Within harmonic transition-state theory on rev-vdW-DF2, the reaction Mo(CH2CHCH2)Cp(CO)2* + O* → Mo(CH2CHCH2)(CO)2* + cyclo[CH(O)CHCHCHCH]* on Mo(110) precovered with 9.1 O per nm² (supercell area of 1.75 nm²) (remark: this method missed its lab check on clean surfaces' barriers; the layer rearranges into a higher form than its reference, and a lower one may exist; the barrier may be too low, as DFT didn't follow the whole path; only an estimate, as no saddle converged; may be too fast, as any rise to the separated fragments isn't counted) is found to have a log10 of the forward rate constant in s⁻¹ (200 °C, per site at unit coverages) of -24.7, a log10 of the forward rate constant in s⁻¹ (300 °C, per site at unit coverages) of -17.8 and a log10 of the forward rate constant in s⁻¹ (400 °C, per site at unit coverages) of -13.0.
Within DD-r²SCAN, substitutional As on the O site (AsO) in alpha-aluminum(III) oxide (spin-polarized, total moment 0 μB at charge state +1 and 1 μB at charge state 0) (remark: a lower electronic state was found; such values missed their lab check) is found to have a vertical emission energy if radiative (electron capture at charge +1) of 2.63 eV, a vertical photoionization energy (electron release from charge 0) of 7.18 eV, a vertical emission energy if radiative (hole capture at charge 0) of 2.97 eV and a vertical photoionization energy (hole release from charge +1) of 7.52 eV.